First-principles data

We ran r2SCAN on tetragonal intermetallic CoNi$_{12}$Rh$_{3}$ (space group P4/mmm) and found that its volume is 11 A^3/atom.
When monoclinic TaTeS (space group P2$_{1}$/m) is calculated with r2SCAN+rVV10, the electron occupation of the 5d subshell per tantalum atom is 4.0, the occupied Ta 5d band center relative to the Fermi level is -2.98 eV, the electron occupation of the 5s subshell per tellurium atom is 1.8, the occupied Te 5s band center relative to the Fermi level is -11.18 eV, the electron occupation of the 5p subshell per tellurium atom is 4.2 and the occupied Te 5p band center relative to the Fermi level is -2.72 eV.
We ran r2SCAN+U on tetragonal RhCrSbO$_{6}$ (space group P4$_{2}$nm) and found that its ⟨q$_{Bader}$⟩(Cr) is 1.98 e, its ⟨q$_{Bader}$⟩(Rh) is 1.68 e, its ⟨q$_{Bader}$⟩(Sb) is 3.07 e and its ⟨q$_{Bader}$⟩(O) is -1.12 e.
We ran r2SCAN+U on CsK2CrO4 (space group I-42m) and found that its electron band mass is 2.80 m_0.
When orthorhombic AgBi$_{3}$O$_{6}$ (silver bismuth oxide) (space group Cmc2$_{1}$) is calculated with r2SCAN, the spectral reflectance R(λ) at 450 nm is 21 %, the spectral reflectance R(λ) at 550 nm is 16 %, the spectral reflectance R(λ) at 633 nm is 22 % and the spectral reflectance R(λ) at 650 nm is 21 %.
When tetragonal EuNi$_{2}$Si$_{2}$ (europium nickel silicide) (space group I4/mmm) is calculated with r2SCAN+U, the average spin moment per Eu atom including induced moments is 7.35 μ_B.
When orthorhombic intermetallic NbNiRh (space group Amm2) is calculated with r2SCAN, the ⟨q$_{Bader}$⟩(Nb) is 1.27 e, the ⟨q$_{Bader}$⟩(Ni) is -0.40 e and the ⟨q$_{Bader}$⟩(Rh) is -0.86 e.
When monoclinic ZrTaS$_{4}$ (zirconium tantalum sulfide) (space group C2/m) is calculated with r2SCAN+rVV10, the L* is 67, the CIELAB a* (+ red, − green) is -5, the colour coordinate b* is 3 and the CIELAB chroma C* is 6.
We ran r2SCAN+SOC on InSbS3 (space group Pnma) and found that its energy separation of the spin-split valence bands is 0.00 meV, its k-linear spin-splitting coefficient of the valence band is 0.00 eV Å, its spin-orbit-induced spin splitting in the conduction band is 0.00 meV and its conduction band spin splitting parameter α$_{c}$ is 0.00 eV Å.
When hexagonal LuBaGe$_{4}$N$_{7}$ (space group P6$_{3}$mc) is calculated with r2SCAN, the m$_{h}$* (ab plane) is 7.8 m_0 and the hole effective mass along c is 0.99 m_0.
We ran r2SCAN+rVV10 shifted to the HSE06 gap on monoclinic C$_{7}$H$_{4}$IN (space group P2$_{1}$/c) and found that its RI at 589 nm (along b) is 1.81, its n (λ = 589 nm, E at 41° to a) is 1.93 and its index of refraction at 589 nm for light polarized 24° from the c-axis is 2.10.
When monoclinic C$_{13}$H$_{18}$N$_{2}$OS (space group Cc) is calculated with r2SCAN+SOC, the energy separation of the spin-split valence bands is 0.00 meV and the spin-orbit-induced spin splitting in the conduction band is 0.00 meV.
We ran r2SCAN on monoclinic Li$_{2}$Mg$_{3}$PuO$_{6}$ (lithium magnesium plutonium oxide) (space group C2/m) and found that its formation energy is -2.8 eV per atom.
We ran r2SCAN on orthorhombic intermetallic ThTcAl (space group Pnma) and found that its Th 6d PDOS at E$_{F}$ (states/eV/Th atom) is 0.39, its Th 5f PDOS at E$_{F}$ (states/eV/Th atom) is 0.13, its Tc 4d PDOS at E$_{F}$ (states/eV/Tc atom) is 0.42 and its Al 3p PDOS at E$_{F}$ (states/eV/Al atom) is 0.21.
When Sc2CoB6 (space group Pbam) is calculated with r2SCAN, the Sc 3d PDOS at E$_{F}$ (states/eV/Sc atom) is 0.37, the Co 3d PDOS at E$_{F}$ (states/eV/Co atom) is 0.62 and the B 2p PDOS at E$_{F}$ (states/eV/B atom) is 0.11.
When orthorhombic ordered Ba$_{0.5}$Sr$_{0.5}$Mg$_{3}$ (space group Amm2) is calculated with r2SCAN, the 400–700 nm absorption cross section per volume of a sphere in water in the small-particle limit is 31 μm²/μm³ and the 700–1350 nm absorption cross section per volume of a sphere in water in the small-particle limit is 3.6 μm²/μm³.
When orthorhombic NpI$_{3}$Br (space group Cmcm) is calculated with r2SCAN+rVV10, the electron band mass is 13.00 m_0.
We ran r2SCAN on trigonal Y$_{3}$As$_{2}$Se (space group P-3m1) and found that its bulk modulus B is 81 GPa.
We ran r2SCAN+SOC on CsNa2LaCl6 (space group R3) and found that its energy separation of the spin-split valence bands is 0.00 meV and its spin-orbit-induced spin splitting in the conduction band is 4 meV.
We ran r2SCAN+SOC on monoclinic Na$_{2}$SiO$_{2}$(OH)$_{2}$·5H$_{2}$O (space group P2$_{1}$) and found that its energy separation of the spin-split valence bands is 0.00 meV and its spin-orbit-induced spin splitting in the conduction band is 0.00 meV.
We ran r2SCAN+rVV10 on C8H22Al2F2N2O8P2 (space group P-1) and found that its elastic modulus c$_{44}$ is 4.9 GPa, its elastic modulus c$_{55}$ is 3.6 GPa, its elastic modulus c$_{66}$ is 16.2 GPa, its elastic modulus c$_{14}$ is 3.1 GPa, its elastic modulus c$_{15}$ is 1.7 GPa and its elastic modulus c$_{16}$ is -0.2 GPa.
We ran r2SCAN on orthorhombic Ra$_{2}$BiF$_{8}$ (radium bismuth fluoride) (space group Imm2) and found that its ⟨V$_{Bader}$⟩(Ra) is 25.6 Å³, its ⟨V$_{Bader}$⟩(Bi) is 14.8 Å³ and its ⟨V$_{Bader}$⟩(F) is 14.2 Å³.
We ran r2SCAN on monoclinic Cs$_{2}$RbSn$_{2}$F$_{7}$ (cesium rubidium tin fluoride) (space group C2/m) and found that its electron band mass is 0.81 m_0.
We ran r2SCAN on rhombohedral ordered Mg$_{0.5}$Zn$_{0.5}$ZrRh$_{2}$ (space group R-3m) and found that its elastic modulus c$_{11}$ is 275 GPa, its elastic modulus c$_{12}$ is 130 GPa, its elastic modulus c$_{13}$ is 122 GPa, its elastic modulus c$_{33}$ is 281 GPa, its elastic modulus c$_{44}$ is 64.9 GPa and its elastic modulus c$_{14}$ is -9.8 GPa.
When cubic NpSnF$_{6}$ (neptunium tin fluoride) (space group Fm-3m) is calculated with r2SCAN, the E$_{hull}$ is 113 meV per atom, the E$_{coh}$ is 4.92 eV per atom, the crystallographic density D$_{x}$ is 4.13 g cm⁻³ and the ΔH$_{f}$ (incl. SOC) is -3.300 eV per atom.
When orthorhombic KNiBr$_{3}$ (potassium nickel bromide) (space group Pnma) is calculated with r2SCAN+U+rVV10 shifted to the HSE06 gap, the lowest photon energy with direct absorption coefficient α$_{dir}$ ≥ 1 μm⁻¹ is 3.60 eV, the calculated absorption edge offset above E$_{g}$ is 0.17 eV, the lowest photon energy with direct absorption coefficient α$_{dir}$ ≥ 10 μm⁻¹ is 3.84 eV, the direct optical absorption coefficient α at λ = 589 nm is 0.00 per μm and the limiting efficiency of a 0.5-micrometre-thick solar cell based on the direct absorption spectrum is 1.0 %.
We ran r2SCAN+rVV10 shifted to the HSE06 gap on monoclinic LuInBr$_{6}$ (lutetium indium bromide) (space group C2) and found that its 589 nm index of refraction with vibration direction nearly normal to (001) is 1.98, its n (λ = 589 nm, E at 3° to a) is 2.02 and its RI at 589 nm (along b) is 2.02.
We ran r2SCAN+rVV10 on Ba2SiPo2S2 (space group P21/m) and found that its ⟨q$_{Bader}$⟩(Ba) is 1.45 e, its ⟨q$_{Bader}$⟩(Si) is 1.60 e, its ⟨q$_{Bader}$⟩(Po) is -0.82 e and its ⟨q$_{Bader}$⟩(S) is -1.42 e.
When TaW2Fe9 (space group R-3m) is calculated with r2SCAN, the distance between nearest iron atoms is 2.36 angstrom, the Ta–Fe nearest-neighbor distance is 2.75 angstrom and the W–Fe nearest-neighbor distance is 2.75 angstrom.
We ran r2SCAN+rVV10 on orthorhombic WF$_{6}$ (tungsten(VI) fluoride) (space group Pnma) and found that its electron occupation of the 5d subshell per tungsten atom is 2.7, its DOS-weighted average of E − E$_{VBM}$ over occupied W 5d states is -3.48 eV, its electron occupation of the 2p subshell per fluorine atom is 5.4 and its DOS-weighted average of E − E$_{VBM}$ over occupied F 2p states is -1.42 eV.
We ran r2SCAN on orthorhombic Ga$_{2}$ZnIr$_{2}$NiZr$_{3}$ (space group Amm2) and found that its Zr 4d PDOS at E$_{F}$ (states/eV/Zr atom) is 0.64, its Ni 3d PDOS at E$_{F}$ (states/eV/Ni atom) is 0.47, its Ir 5d PDOS at E$_{F}$ (states/eV/Ir atom) is 0.37, its Zn 3d PDOS at E$_{F}$ (states/eV/Zn atom) is 0.011, its Ga 4s PDOS at E$_{F}$ (states/eV/Ga atom) is 0.026 and its Ga 4p PDOS at E$_{F}$ (states/eV/Ga atom) is 0.41.
When monoclinic RbCoNbSe$_{3}$ (rubidium cobalt niobium selenide) (space group P2$_{1}$/m) is calculated with r2SCAN, the zz component of the Rb electric-field-gradient tensor in its principal axis system is -5.00 ×10²¹ V/m², the Rb-site field-gradient asymmetry parameter is 0.39, the absolute value of eQV_zz/h at the rubidium nucleus is 16.1 MHz, the highest zero-field quadrupole resonance frequency of the Rb nuclei is 8.27 MHz, the zz component of the Co electric-field-gradient tensor in its principal axis system is 4.86 ×10²¹ V/m² and the Co-site field-gradient asymmetry parameter is 0.87.